Calculated properties

amorphous HfO$_2$ with 6.7 OH/nm², reaction C4H11O3Si* + H2O → Si(nBu)(OH)3 + OH* at a full inhibitor layer of butyltrihydroxysilane (bound by Si(nBu)(OH)3 + OH* → SiC4H11O3* + H2O; 4.2 per nm²), 1.19 nm² cell, gas at 10 Pa | transition-state theory on optB88-vdW//r2SCAN+rVV10 (remark: r2SCAN+rVV10 missed its lab check on layers' densities and losses; a higher saddle may lie on the way; a lower path may exist; one patch of a glass that a learned potential made; the reference surface relaxed to a lower form) | activation energy of the reaction from the adsorbed state, from the local Arrhenius slope at 250 °C: 0.95 eV | log10[k(250 °C)/s⁻¹] for the adsorbed precursor state reacting: 3.2 | log10(k_−1/s⁻¹) for the reverse step at 250 °C: 9.3 | log10 of the reactive sticking coefficient at 250 °C: -7.7
bare W(110) slab, MoO2Br2 adsorbed on a full inhibitor layer of bis(dimethylamino)dimethylsilane (bound by SiMe2(NMe2)2 → SiC4H12N* + C2H6N*; 1.3 per nm²), 1.48 nm² cell, gas at 10 Pa | transition-state theory on rev-vdW-DF2//r2SCAN+rVV10 (remark: not checked against measurements; with estimated vibrations) | log10 θ$_{mol}$,eq (fractional, non-reactive) at 400 °C: -8.4